Compound & Symmetry & Method & Remark & Result \\
\hline
Y$_{3}$Sc$_{5}$ & Pmm2 & r2SCAN & - & bulk modulus 48 GPa \\
CaPt3B & P4mm & r2SCAN & metallic, and in good metals electrons carry most of the heat & electronic thermal conductivity by Wiedemann Franz at 300 K 39 W/(m K); bulk over shear modulus 4.06; longitudinal sound speed 4.11 km/s; transverse sound speed 1.77 km/s; mean sound speed 2.00 km/s; Debye temperature 238 K; minimum lattice thermal conductivity 0.68 W/(m K) \\
Sr$_{2}$Au$_{3}$Ga$_{4}$Al & P-4m2 & r2SCAN & - & electrons per atom (filled shells, Au 5d) 9.6; band centre from the Fermi level (filled shells, Au 5d) -5.14 eV; electrons per atom (filled shells, Ga 4s) 1.3; band centre from the Fermi level (filled shells, Ga 4s) -6.37 eV; electrons per atom (filled shells, Ga 4p) 2.5; band centre from the Fermi level (filled shells, Ga 4p) -2.93 eV \\
yttrium orthoaluminate (YAlO$_{3}$) & R-3c & r2SCAN & - & r2SCAN gap without the coupling 5.67 eV \\